## K3 Na1 O6 Te2 (No. 147), biaxially strained by -3.6% in the (0001) plane
HSE06 results
calculated band gap: 4.7 eV